Computed values

Task: estimate the r2SCAN with the RPA's correction result for a neutral N vacancy defect (Vac<sub>N</sub>) in tetragonal Ti<sub>4</sub>MoN<sub>5</sub> (I4/m, tetragonal).
Answer: formation energy of a neutral N vacancy including the random phase approximation correction 1.29 eV

Q: What does r2SCAN with the RPA's correction give for a neutral N vacancy defect (Vac<sub>N</sub>) in orthorhombic Ti<sub>3</sub>CN<sub>2</sub> (Immm, orthorhombic)?
A: The formation energy of a neutral N vacancy including the random phase approximation correction is 2.81 eV.

Task: estimate the r2SCAN with the RPA's correction result for a neutral N vacancy defect (Vac<sub>N</sub>) in cubic ScHf<sub>6</sub>N<sub>8</sub> (Fm-3m, cubic).
Answer: formation energy of a neutral N vacancy including the random phase approximation correction 3.70 eV

Q: What does r2SCAN with the RPA's correction give for a neutral N vacancy in orthorhombic BeSiN2 (Pna21)?
A: The formation energy of a neutral N vacancy including the random phase approximation correction is 6.35 eV.

Task: estimate the r2SCAN with the RPA's correction result for a neutral N vacancy in WN (Pm-3m).
Answer: formation energy of a neutral N vacancy including the random phase approximation correction 2.96 eV

Task: estimate the r2SCAN with the RPA's correction result for a neutral N vacancy defect (Vac<sub>N</sub>) in rock-salt YN (Fm-3m, cubic).
Answer: formation energy of a neutral N vacancy including the random phase approximation correction 2.81 eV

Q: What does r2SCAN with the RPA's correction give for a neutral N vacancy defect (Vac<sub>N</sub>) in rhombohedral ScHfN<sub>2</sub> (R-3m, rhombohedral)?
A: The formation energy of a neutral N vacancy including the random phase approximation correction is 4.33 eV.